DFT results

At the rigid-ion Morse (force field) level, tetragonal SnGeO$_{4}$ (1 1 0) [I4$_{1}$md] (7.0 Å film) shows a surface energy of 1.96 J/m².

At the DFT-PBE level, monoclinic BaAu$_{2}$PbO$_{4}$ (0 1 0) [C2/m] (7.6 Å film) shows a surface energy of 0.29 J/m².

According to DFT-r2SCAN, monoclinic HfTiO$_{4}$ (1 0 0) [C2/m] (18.1 Å film) (remark: doubtful: it includes the strain energy of another functional's geometry) has a surface energy of 1.07 J/m².

At the PBE+D3 level, trigonal CaZn$_{2}$As$_{2}$ (11-20) [P-3m1] (4.2 Å film) (remark: doubtful: it includes the strain energy of another functional's geometry) shows a surface energy of 0.80 J/m².

According to DFT-PBE, the (010) surface of Al2InGa2P3As2 [Cm] (8.0 Å film) has a surface energy of 0.65 J/m².

According to DFT-r2SCAN, monoclinic SnGeTe$_{2}$ (0 1 0) [Cm] (8.6 Å film) has a surface energy of 0.23 J/m².

According to PET-MAD-S 1.6 (machine-learned potential), hexagonal WN (10-10) [P6$_{3}$mc] (7.5 Å film) has a surface energy of 1.31 J/m².

At the DFT-PBEsol level, FeB-type LaSi (0 1 0) (7.9 Å film) shows a surface energy of 1.03 J/m².

According to RPBE+U, monoclinic KMnS$_{2}$ (0 0 1) [C2/c] (12.2 Å film) (remark: doubtful: it includes the strain energy of another functional's geometry) has a surface energy of 0.13 J/m².

At the DFT-PBEsol level, rhombohedral Ga$_{5}$As$_{4}$Sb (11-20) [R3m] (4.1 Å film) (remark: doubtful: it includes the strain energy of another functional's geometry) shows a surface energy of 0.53 J/m².

According to MACE-MPA-0 (machine-learned potential), the (001) surface of Mn2Fe3 [C2/m] (4.4 Å film) has a surface energy of 2.43 J/m².

According to DFT-PBE, the (100) surface of FePdSi2 [P21] (13.9 Å film) (remark: doubtful) has a surface energy of 1.10 J/m².